Calculated properties

Formula; Symmetry; Functional; Remark; Result
AgBr6RbSi; P312, #149; DFT-PBEsol; doubtful; "m_h* (harmonic average over directions) 3.091 m₀; ν (Hill average) 0.366; polycrystalline P-wave velocity 2.236 km s⁻¹; v_t (polycrystal) 1.028 km s⁻¹; Debye temperature from elastic constants 106.7 K"
Cl6Cs2LiSb; Fm-3m, #225; DFT-HSE06; -; calculated energy gap 3.79 eV
ordered BeS0.5Se0.5; I-42d, #122; DFT-r2SCAN; -; m_h* (harmonic average over directions) 0.570 m₀
Cd2HfN4Zr; P2/m, #10; DFT-r2SCAN; -; "shear modulus (VRH average) 71.81 GPa; Young's modulus (Voigt–Reuss–Hill average) 191.4 GPa; ν (Hill average) 0.333; polycrystalline P-wave velocity 5.660 km s⁻¹; v_t (polycrystal) 2.833 km s⁻¹"